{"formula": "ferroelectric orthorhombic hafnium dioxide", "case": "F-Mg pair (F_O–Mg_Hf), charge 0, spin 1/2, on the O site with 3 Hf at a mean 2.10 Å, about C1 symmetry, nucleus: Hf with 7 O at 2.02 to 2.24 Å, 2.24 Å from the atom with the most spin", "xc": "r2SCAN on HSE06 geometries", "remark": "this charge is never the stable one; the electron may be partly the host's own; the isotropic part lacks core polarization", "isotropic hyperfine coupling constant of ¹⁷⁷Hf [MHz]": -15.5, "axial part (A∥ − A_iso)/2 of the ¹⁷⁷Hf hyperfine tensor [MHz]": 0.27}
{"formula": "monocation [Bi(CH3N5)(OH)2(H2O)3]⁺ in water solution", "case": "distorted octahedral, singlet, ligand bound by 1 ring N, protonated at ring N; ligand, in any protonation state: 5-aminotetrazolate", "xc": "B3LYP-D4/C-PCM with no outer waters", "distance from the most positive H to its bonded O atom [Å]": 0.972, "ZPE [kJ/mol]": 422.2, "coordination number of Bi": 6}
{"formula": "F-for-O substitution in amorphous In-Ga oxide with 1 In to every 1 Ga", "case": "at an O position whose bonds measured 1.88 and 1.93 Å to Ga and 2.17 Å to In before the defect was introduced", "xc": "DFT (r2SCAN)", "remark": "a learned potential made the glass; not checked against measurements; one site in one model; includes a lasting rearrangement of the glass", "Fermi level, counted upwards from the conduction band minimum, at which the ion takes two electrons and parts into a neutral O vacancy and a distant ion (charge +1) [eV]": 1.00}
{"formula": "the reaction SiH3N(CH3)2* → SiH2N(CH3)2* + H* on Si-terminated C54-TiSi2(111) precovered with 3.9 (Cp) per nm²", "case": "1.82 nm² cell", "xc": "rev-vdW-DF2", "remark": "this method missed its lab check on clean surfaces' barriers; it may split as it lands; the layer has a lower arrangement that the search missed; getting through the layer probably has a higher barrier", "activation barrier relative to the adsorbed reactant [eV]": 0.60}
{"formula": "B-niobia", "case": "Sr-on-Nb substitution (Sr_Nb)", "xc": "hybrid DFT (HSE06)", "remark": "a charge may not be stable; the host's gap is unsure", "(+/0) thermodynamic transition level above the valence band edge [eV]": 1.59, "(+/0) thermodynamic transition level below the conduction band edge [eV]": 2.49, "(0/−) thermodynamic transition level above the valence band edge [eV]": 1.71, "(0/−) thermodynamic transition level below the conduction band edge [eV]": 2.37}
{"formula": "gas-phase formation of Ta(CH3O)3I2 and HI from Ta(CH3O)2I3 and CH3OH by protonolysis", "xc": "ωB97X-D3(BJ)", "r(Ta–I) of the reacting bond in the first reactant [Å]": 2.66, "Mayer bond order in reactant 1 of the Ta–I bond involved in the reaction": 1.07, "Ta Hirshfeld charge (first reactant) [e]": 0.53, "reacting H-O bond distance in reactant 2 [Å]": 0.96, "second-reactant Mayer bond order for the H–O bond that undergoes reaction": 0.98}
{"formula": "gold", "sg": "Fm-3m", "case": "90° (edge) 1/2⟨110⟩ dislocation, b ∥ ⟨110⟩ with b = 1/2⟨110⟩, ξ ∥ ⟨112⟩, (111) glide plane, periodic array of dipoles with cores spaced 26 Å", "xc": "DFT (PBEsol)", "remark": "not checked against measurements; the shear moduli aren't converged; includes a splitting whose width the cell sets", "dislocation core energy per unit length (core radius r_c = b) [eV/Å]": 0.059}
{"formula": "InGaZnO4 (amorphous, quench rate = 3 K/ps)", "case": "O atom (bonded to 1 In, 1 Ga and 2 Zn; 2.50 Å from the defect) at an O vacancy with one H 2.4 Å away (charge -1; as H on metal; the missing O was bonded to 2 Ga and 1 Zn; the metals nearest to the vacant site are Zn at 1.4 Å, Ga at 1.4 Å, Ga at 2.0 Å, Zn at 3.4 Å and Zn at 3.7 Å)", "xc": "DFT (r2SCAN)", "remark": "such values missed their lab check; a learned potential made the glass; it may ionize in a larger cell; metals trap two of the electrons, and in HSE06 such forms are almost never as stable as charge +1", "nuclear quadrupole coupling constant C_Q of ¹⁷O [MHz]": 1.96, "asymmetry parameter of the nuclear quadrupole interaction": 0.53}
{"formula": "C", "sg": "Fd-3m", "case": "Mg on C's site next to O on C's site, charge 0, spin 1, about Cs symmetry, nucleus: C with 4 C at 1.53 to 1.55 Å, 6.61 Å from the atom with the most spin", "xc": "hybrid DFT (HSE06)", "remark": "the ground state is unsure", "smallest-magnitude principal value of the ¹³C hyperfine tensor [MHz]": 9.82, "A(¹³C) principal value (second largest in magnitude) [MHz]": 9.97, "largest-magnitude principal value of the ¹³C hyperfine tensor [MHz]": 16.5, "part of the ¹³C hyperfine constant a_iso due to core-electron spin polarization [MHz]": -2.17}
{"formula": "Ni(CO)3 on the Al-terminated (10-11) surface of Ni2Al3", "xc": "rev-vdW-DF2", "remark": "this method missed its lab check; a bond is so stretched that an adsorbate may be little more than its pieces; some starts fell apart, so it may be short-lived", "formation energy (reference phases: Ni(s), CH4(g), H2O(g), H2(g)) [eV]": 3.96}
{"formula": "alpha-quartz GeO2", "sg": "P3121", "case": "Y on Ge's site, net spin 1 μB at charge 0 and 0 μB at charge -1", "xc": "DD-r2SCAN", "remark": "the same atoms are lower as another defect", "ΔQ (0/-1) [amu^½ Å]": 9.02, "largest shift in atomic position between the relaxed 0 and -1 charge states [Å]": 0.80}
{"formula": "Cr on Mo's site in free-standing monolayer 2H-MoSe2", "xc": "dielectric-dependent range-separated hybrid r2SCAN", "remark": "a charge is only barely stable; such values missed their lab check", "(+/0) thermodynamic transition level above the valence band edge [eV]": 0.11, "(+/0) thermodynamic transition level below the conduction band edge [eV]": 2.32, "vacuum-aligned ε(+1/0) [eV]": -5.87}
{"formula": "ordered Hf0.5Zr0.5O2", "sg": "Pc", "case": "La-Y pair (La_Zr–Y_Hf), polar orthorhombic phase, Hf and Zr in alternate (001) planes, charge -1, spin 1/2, about C1 symmetry, nucleus: O with 1 Zr at 2.10 Å, 2 Hf at 2.12 to 2.28 Å and 1 La at 2.45 Å, 4.7 Å from the atom with the most spin", "xc": "r2SCAN on HSE06 geometries", "remark": "this charge is never the stable one; in a test radical the isotropic part was over 25% off the all-electron value", "isotropic ¹⁷O HFCC [MHz]": -4.22, "axial component of the ¹⁷O hyperfine tensor, (A∥ − A_iso)/2 [MHz]": -3.87}
{"formula": "bare TiN(100)", "case": "reaction Ta(NtBu)(NEt2)3 → Ta(NtBu)(NEt2)2* + NEt2* (dissociative adsorption), 1.16 nm² cell", "xc": "r2SCAN+rVV10", "remark": "this method missed its lab check on barriers; crowded by its periodic images", "activation energy from the adsorbed state [eV]": 1.60, "apparent barrier referenced to separated reactants [eV]": -1.33, "barrier for the reverse reaction [eV]": 0.94, "overall activation energy, largest rise from any state to a later one [eV]": 1.60}
{"formula": "TaN", "sg": "P-62m", "case": "dissolved Li, rich limits set by the pure elements or spontaneous vacancies, ignoring other compounds", "xc": "optB86b-vdW on r2SCAN geometries", "remark": "the same calculation in r2SCAN missed its lab check; may not be converged with the cell's size; this route is in doubt", "equilibrium activation energy Q for diffusion via Ta vacancies in the Ta-rich limit, measured from its lowest-energy site [eV]": 7.39, "Q (V_Ta mechanism, equilibrium, N-rich, from the most stable site) [eV]": 4.71}
{"formula": "elementary step Mo(NH2)I4* → Mo(NH)I4* + H* on β-Mo2N(001) (Mo/N termination)", "xc": "rev-vdW-DF2", "remark": "this method puts whole depositions too far uphill; close to its periodic image, so may depend on the cell's size; a pose with a barely broken bond is lower", "reaction energy at infinite separation of the adsorbed species [eV]": 0.26}